formula, symmetry, functional, remark, formation energy [eV per atom], measured
Ba2AgIn7, P-4m2, LAK, doubtful: it includes the strain energy of another functional's geometry, -0.42, -
NiInSn, F-43m, PET-OMat-S (machine-learned potential), -, -0.19, -
Sc2PtAl4Pb2, I4/mmm, DFT (LDA), doubtful: it includes the strain energy of another functional's geometry, -0.52, -
Mg2YSbO6, R3, LAK, -, -2.85, -
ZrTi2Mo, P4/mmm, SCAN, -, -0.04, -
Nb2RuIrO8, Imm2, LAK, doubtful: it includes the strain energy of another functional's geometry, -2.07, -
Sc4Sn3Ge, Pmm2, MACE-MPA-0 (machine-learned potential), -, -0.63, -
Ta4Mn, I4/m, hybrid DFT (HSE06), -, 0.20, -
MgPb3Se4, P-43m, hybrid DFT (HSE06), -, -0.61, -
ordered In0.5Al0.5S, C2/c, SevenNet-l3i5 (machine-learned potential), doubtful: it relaxed to a cell whose proportions differ from the given one's by over 8%, -0.84, -
Cd2Zn3S2Te3, R3m, DFT (PBEsol), -, -0.45, -
PbGe2Se3, P2_1/m, vdW-DF2, doubtful: it includes the strain energy of another functional's geometry, -0.17, -
BeCu2GeS4, Ama2, DFT (LDA), -, -0.62, -
Ti3CrSi4, R-3m, DFT (r2SCAN), doubtful: it includes the strain energy of another functional's geometry, -0.33, -
InSbTe2, R3m, SCAN, doubtful: it includes the strain energy of another functional's geometry, -0.13, -
Pb2O3, P21/c, DFT (PBEsol), -, -1.05, formation enthalpy -491.7 kJ/mol (298 K)
C3H5NS2, P-1, r2SCAN+D3(BJ), -, -0.13, -
CsKH2Cl4, I422, DFT (r2SCAN), -, -1.43, -
LuAl2, P6/mmm, DFT (PBEsol), -, -0.47, -
RbFeCl3, Pm-3m, DFT (PBEsol), -, -1.23, -
MnFe2PdCo2, P4mm, DFT (PBEsol), doubtful: it relaxed to a cell whose proportions differ from the given one's by over 8%, 0.01, -
Sc3BP4, R3m, DFT (PBEsol), -, -0.46, -
C16H8O3, P2_12_12_1, r2SCAN+rVV10, -, -0.09, -
dimanganese phosphide (Mn2P), I4/mcm, WC, doubtful: it includes the strain energy of another functional's geometry, -0.38, -
AcCuF6, R-3m, DFT (r2SCAN), not the ground state, -3.13, -
CoAu6In2, C2/m, SevenNet-l3i5 (machine-learned potential), doubtful: it relaxed to a cell whose proportions differ from the given one's by over 8%, -0.02, -
Ba3CaTa4Ir4, I4mm, DFT (PBEsol), -, -0.26, -
ordered Zr0.5Ti0.5Te3, P-1, DFT (r2SCAN), doubtful: it includes the strain energy of another functional's geometry, -0.68, -
Fe5Sn7, I4mm, DFT (r2SCAN), -, 0.15, -
Zn2GeSiN4, I-4, RPA@r2SCAN, -, -0.62, -
BaRu3Cu2, P6/mmm, DFT (PBEsol), -, 0.42, -
Ca3CoO, Pm-3m, DFT (PBEsol), -, -0.89, -